First-principles data

1. Ru₄Co₅ (space group I4/mmm): MS1 (remark: doubtful: it includes the strain energy of another functional's geometry) heat of formation 0.07 eV atom⁻¹
2. wurtz-stannite AgCd₂GaSe₄ (space group Pmn2₁): hybrid DFT (HSE06) heat of formation -0.67 eV atom⁻¹
3. MgSnAt4 (space group C2/m), sheet, 1 layer: DFT (LDA) heat of formation -0.73 eV atom⁻¹
4. InSb₂Se (space group R3m), sheet, 1 ML: SevenNet-l3i5 (machine-learned potential) (remark: doubtful: it includes the strain energy of another functional's geometry) heat of formation -0.18 eV atom⁻¹
5. Zr₄FeCu₃ (space group P4/mmm): DFT (PBEsol) heat of formation -0.14 eV atom⁻¹
6. La₃Cu₄P₄O₂ (space group I4/mmm): MACE-MPA-0 (machine-learned potential) heat of formation -1.47 eV atom⁻¹
7. ordered Y₂HfAs₁.₅P₁.₅ (space group Cm): DFT (PBEsol) heat of formation -1.48 eV atom⁻¹
8. Hf6ZrTi2 (space group P6/mmm): DFT (r2SCAN) heat of formation 0.05 eV atom⁻¹